Computed values

With LAK on r²SCAN geometries, we obtain for an O atom (bonded to 2 In, 1 Ga and 1 Zn; 2.80 Å from the defect) at an O vacancy holding one H (charge +1; as H on metal; the missing O was bonded to 3 In and 1 Zn; nearest metals Zn at 1.8 Å, In at 2.1 Å, In at 2.4 Å, In at 2.5 Å and Ga at 3.6 Å) in amorphous-phase InGaZnO4 (remark: such values missed their lab check; a learned potential made the glass) a ¹⁷O quadrupole coupling constant (C_Q) of 2.34 MHz.